First-principles data

When a single Pd atom adsorbed on Au(100) is calculated with r2SCAN+rVV10, the adatom–Au bond length (shortest) at the lowest-barrier diffusion transition state is 2.55 Å, the height above the topmost atom of the clean surface at the saddle point of the lowest-barrier hop is 1.88 Å, the QTAIM (Bader) charge at the saddle point of the lowest-barrier hop is 0.07 e and the abs(m$_s$) of the adatom from Hirshfeld partitioning, saddle point of the lowest-barrier hop is 0.00 μB.